Q: What does HSE06-D3(BJ)//r2SCAN+rVV10 give for the etch step (*O)2SiF2 + HF(g) → (*O)SiF3 + *OH (HF breaking the Si-O back bond) on amorphous SiO2 slab carrying 4.1 F atoms per nm² of surface (cleavage of the 1.61 Å bond of the Si initially coordinated by F at 1.56 and 1.58 Å and O at 1.60 and 1.61 Å, cell area 1.45 nm²) (remark: not checked against measurements; one patch of a glass that a learned potential made; one site of one small amorphous model; the surface is metastable, as it has a lower form)?
A: The E_ads of the reactant (negative if bound) is -0.21 eV and the product energy relative to the separated reactants is -0.31 eV.

Q: What does RPBE//r2SCAN+rVV10 give for the reaction SiH2Cl2(g) → SiH2Cl* + Cl* (dissociative adsorption) at the two atoms of one dimer (bare Si and bare Si) on otherwise bromine-terminated Si(001) 2x1 surface (2.36 nm² surface cell) (remark: not checked against measurements)?
A: The reactant adsorption energy (negative if bound) is 0.17 eV and the reaction energy from separated reactants to product is -1.03 eV.